Simulation summary

compound & system & theory & Si-P Wiberg bond order (bond to the leaving group) & intrinsic atomic orbital charge on the central Si [e] & intrinsic atomic orbital charge on the leaving P [e] & Si-F Wiberg bond order (forming bond) \\
\hline
first transition state in the aqueous cleavage of the Si-P bond of Si(OH)3-PH2 (a cluster model of phosphorus-doped silicon) by HF2⁻ & 3 further explicit waters, etchant at 1 mol/L, associative path; at this point: Si-F forms & ωB97M-V/SMD//B3LYP-D4 & 0.90 & 1.62 & -0.19 & 0.20 \\